{"compound": "ScTi₂PtN", "space_group": "I4/mcm", "system": "(100)-oriented surface, 11.4 Å slab", "method": "hybrid DFT (HSE06)", "remark": "doubtful: it includes the strain energy of another functional's geometry", "specific surface energy [J m⁻²]": 2.13}
{"compound": "Ba₂Au₄GaGe₃", "space_group": "P4̄m2", "system": "V_Ba×, 30-atom simulation cell", "method": "r2SCAN+SOC", "remark": "doubtful: the average over energy may be far from the value at the Fermi level itself, and can even change the other way", "D(E) averaged from about 0.4 eV below to about 0.4 eV above EF [states/eV per atom]": 0.468}